First-principles data

- Al4NAs3 (space group #5), neutral aluminum self-interstitial, 48-atom supercell: DFT-PBEsol DOS within ~0.4 eV of EF 0.092 states/eV per atom
- GaAuBa4 (space group #123), substitutional yttrium impurity at the barium site (next to 5 Ba and 4 Ga), substitution level 1/16: DFT-PBEsol DOS within ~0.4 eV of EF 0.946 states/eV per atom
- NiNb3 (space group #223): r2SCAN+rVV10 DOS within ~0.4 eV of EF 1.076 states/eV per atom
- YbNi2Si2 (space group I4/mmm), Pt substituting for Ni, 1 in 10: DFT-r2SCAN (remark: doubtful: the average over energy may be far from the value at the Fermi level itself, and can even change the other way) DOS within ~0.4 eV of EF 2.392 states/eV per atom